DFT results

With DFT-r2SCAN, we obtain for Mn2Fe4GeSi in R-3m a maximum local magnetic moment of 2.84 Bohr magnetons, a magnetization of 0.00 T, an abs(P(E_F)) of 0.00 % and a lowest energy among non-FM spin configurations, referenced to FM of -108 meV per magnetic atom. With DFT-r2SCAN, we obtain for Al53BiN54 in R3 a formation energy per atom of -1.6 eV atom⁻¹. With r2SCANh, we obtain for Bi3La12SbO28 in C2/m a V/N of 16 Å^3/atom. Calculations on zinc-blende magnesium selenide with a search for surface states (r2SCAN) yield a theoretical energy depth to which empty surface states extend into the bandgap of 0.00 eV, a theoretical extent of occupied surface states into the band gap of 0.07 eV and a theoretical energy range of the band gap covered by surface states of 0.07 eV. Calculations on α-Bi2O5Se with the study of doping limits (r2SCAN+rVV10, against HSE06's band edges) yield an n-type doping limit below the CBM of 1.51 eV and a p-type doping limit above the VBM of 1.29 eV. With the study of doping limits (r2SCAN, against HSE06's band edges), we obtain for HfRa4O6 in R-3c an n-type doping limit below the CBM of 0.06 eV and a p-type doping limit above the VBM of 0.52 eV. With DFT-r2SCAN, we obtain for Ga2Mg4Lu in Cmmm a total magnetic moment per atom of 0.0 μ_B/atom. Calculations on NiAs-type vanadium phosphide (20-21) in P63/mmc with DFT-PBEsol yield a work function of 4.8 eV.